DFT results

KLiMg2H6 in P-31m by PBEsol, fully quasi-harmonic -> average linear CTE at room temperature from full quasi-harmonic PBEsol calculations 23.1 10⁻⁶/K
Y6NiI10 in P-1 by DFT (PBEsol) -> average linear CTE at room temperature from full quasi-harmonic PBEsol calculations 28.9 10⁻⁶/K, degree of compensation of positive thermal expansion by NTE modes at room temperature, calculated with PBEsol 0.0 %
Th5Pt2In4 in Pbam by DFT (PBEsol) -> average linear CTE at room temperature from full quasi-harmonic PBEsol calculations 10.4 10⁻⁶/K, proportion of the positive thermal expansion contribution cancelled by negative-Grüneisen phonons at room temperature in PBEsol 1 %